Computed values

* Si dangling bond with three O back-bonds plus an added F atom near the interface between SiO$_2$ and Si(111), z = 4.8 Å into amorphous SiO$_2$, with z = 0 at interface 2: HISS (remark: one site in one model; the site was built around H, so may be tight; a lower structure may be missing; not checked against measurements) reaction energy ΔE for passivation with a reservoir of F$_2$ molecules (Fermi level in the middle of the silicon band gap, negative when exothermic) -6.45 eV, energy of passivation by HF with elimination of 1/2 H$_2$ (E$_F$ midway between the Si VBM and CBM, negative if exothermic) -3.41 eV
* Si dangling bond (backed by three O) with added F near the interface of SiO2 on Si0.75Ge0.25(001) strained to Si, z = 3.6 Å into amorphous SiO$_2$, with z = 0 at interface 2: HSE (remark: one site in one model; the site was built around H, so may be tight; a lower structure may be missing; not checked against measurements) energy change upon passivation, with atoms supplied by or released as F$_2$ molecules and the Fermi energy at the center of the Si$_{0.75}$Ge$_{0.25}$ bandgap (negative when exothermic) -6.17 eV, ΔE$_r$ of passivation by HF releasing 1/2 H$_2$ (ΔE$_r$ < 0 exothermic), E$_F$ = midgap of Si$_{0.75}$Ge$_{0.25}$ -3.26 eV
* an N dangling bond (backed by three Ga) with added F near the interface of Si3N4 on the polar faces of GaN, 1.1 Å into the GaN from interface 2, the N face, (000-1), of GaN against Si3N4: HSE (remark: one site in one model; the site was built around H, so may be tight; a lower structure may be missing; not checked against measurements) energy change upon passivation, with atoms supplied by or released as F$_2$ molecules and the Fermi energy at the center of the GaN bandgap (negative when exothermic) -1.49 eV, ΔE$_r$ of passivation by HF releasing 1/2 H$_2$ (ΔE$_r$ < 0 exothermic), E$_F$ = midgap of GaN 1.42 eV
* (V_N + F) complex near the h-BN/monolayer-MoS$_2$ interface, 1.8 Å into the h-BN from interface 1: HISS (remark: one site in one model; includes a wider rearrangement of the stack; not checked against measurements) passivation reaction energy (negative if exothermic) exchanging atoms with F$_2$ molecules at a Fermi level at mid-gap of monolayer MoS$_2$ -4.28 eV, passivation reaction energy (negative if exothermic) from HF, releasing 1/2 H2 (Fermi level at mid-gap of monolayer MoS2) -1.24 eV